Computed values

| formula | case | theory | remark | result |
|---|---|---|---|---|
| Si40C44H60 model of a-SiC:H at 42 at% H | one N2 molecule, at the bottleneck of one cell, in a ring of 12 Si and 12 C atoms, centered 1.37 Å from the nearest atom of the unperturbed glass, shortest contact N–H 2.19 Å | PBE0-D3(BJ) on r2SCAN+rVV10 geometries | not checked against measurements; the glass is a bond-switching model | permeation barrier (highest point on the lowest-barrier path through the glass, relative to the free gas) 2.04 eV; ETS − E_min for diffusion (TS: highest point of the easiest path through the glass, min: lowest-energy site) 1.73 eV |
| sapphire (Al2O3) | Fe_Al, N↑ − N↓ equivalent to 2 μB at q = +1 and 3 μB at q = 0, higher-lying local minimum at q = 0 | HSE06 | a lower electronic state was found | ΔQ (+1/0) 1.35 amu^½ Å; ΔR_max between charge states +1 and 0 0.18 Å |
| Si(111), with one H on each top Si atom, then modified (added HCl: 3.5 per nm²) | recoil ejection of SiCl3 from the surface, kick along the outward normal to the group SiCl3 as a whole, which has 1 Si-Si bond to the surface and whose Si lies 1.10 Å below the highest atom, 1.15 nm² cell at 0 K, one trajectory after a recoil of 3.779 eV | r2SCAN molecular dynamics | - | largest force drawing SiCl3 back toward the surface 2.10 eV/Å; height gain of the SiCl3 at peak restoring force 1.28 Å; ejection angle from the surface normal as the SiCl3 clears the surface 34 deg; in-plane translational energy of SiCl3 on leaving the surface 0.04 eV; internal kinetic energy of SiCl3 at the moment of escape 0.05 eV; substrate kinetic energy as SiCl3 escapes from the surface 0.69 eV |
| amorphous InGaZnO4 (cooled at 270 K/ps) | O atom (bonded to 1 In, 2 Ga and 1 Zn; to 2 Ga and 1 Zn without the defect; 3.36 Å from the defect) at an O vacancy holding two H (charge 0; as two H on metals; the missing O was bonded to 2 In and 2 Zn; nearest metals Zn at 1.8 Å, Zn at 2.0 Å, In at 2.2 Å, Ga at 3.4 Å and Ga at 3.5 Å) | HSE06 on r2SCAN geometries | such values missed their lab check; a learned potential made the glass; includes a lasting rearrangement of the glass | C_Q(¹⁷O) 3.48 MHz |